Calculations on an In atom (bonded to 5 O; 3.56 Å from the defect) at an O vacancy holding one H (charge +1; as H on metal; the missing O was bonded to 3 In; nearest metals In at 1.9 Å, In at 2.0 Å, In at 2.1 Å, In at 3.6 Å and In at 3.7 Å) in amorphous indium-zinc oxide (5:1 In:Zn) with DFT-r2SCAN (remark: such values missed their lab check, which had only other elements; a learned potential made the glass) yield an indium-115 quadrupolar coupling C_Q of -416 MHz and an EFG asymmetry parameter η of 0.36.
With LAK on r2SCAN geometries, we obtain for an In atom (bonded to 6 O; 2.68 Å from the defect) at interstitial H (charge +1; as a hydroxyl; nearest metals In at 2.6 Å, In at 2.7 Å, In at 3.0 Å, In at 3.1 Å and In at 3.1 Å) in amorphous In-Zn oxide (In:Zn = 2:1) (remark: such values missed their lab check, which had only other elements; a learned potential made the glass; includes a lasting rearrangement of the glass; the sign means little, as η is near 1) an indium-115 quadrupolar coupling C_Q of 250 MHz.
Calculations on an In atom (bonded to 5 O; to 4 O without the defect; 3.45 Å from the defect) at interstitial H (charge -1; as H on metal; nearest metals Zn at 1.7 Å, In at 1.8 Å, Ga at 2.8 Å, In at 3.3 Å and In at 3.4 Å) in non-crystalline In–Ga–Zn oxide with [In]:[Ga]:[Zn] = 4:1:1 with HSE06 on r2SCAN geometries (remark: such values missed their lab check, which had only other elements; a learned potential made the glass; usually not the lowest form at this charge) yield an indium-115 quadrupolar coupling C_Q of 133 MHz.
With HSE06 on r2SCAN geometries, we obtain for an In atom (bonded to 5 O; 2.76 Å from the defect) at interstitial H (charge -1; as a hydroxyl; nearest metals Zn at 2.3 Å, Ga at 2.6 Å, In at 2.7 Å, In at 2.7 Å and In at 2.8 Å) in non-crystalline In–Ga–Zn oxide with [In]:[Ga]:[Zn] = 1:2:1 (remark: such values missed their lab check, which had only other elements; a learned potential made the glass; metals trap two of the electrons, and in HSE06 such forms are almost never as stable as charge +1; includes a lasting rearrangement of the glass; the sign means little, as η is near 1) an indium-115 quadrupolar coupling C_Q of -271 MHz.